Computed values

Y2MnFe3Al4C2 (space group Fmmm)
functional: PET-OMat-S (machine-learned potential)
E_f: -0.36 eV per atom

Ca2ScN3 (space group Immm)
functional: MACE-MPA-0 (machine-learned potential)
E_f: -0.80 eV per atom